DFT results

1. SiMe4 adsorbed on α-cristobalite SiO2(101) with 4.9 single silanols per nm², adsorbed without dissociation, 0.61/nm²: HSE06-D3//r2SCAN+rVV10 (remark: the same calculation in r2SCAN+rVV10 missed its lab check) adsorption energy (negative if bound) -0.49 eV
2. GeCl4 adsorption on Si(100)-2×1 with a single H on each atom of every dimer, adsorbed without dissociation, 0.85/nm²: HSE06-D3//r2SCAN+rVV10 (remark: not checked against measurements; at best metastable, as a reacted form is lower in r2SCAN+rVV10) adsorption energy (negative if bound) -0.49 eV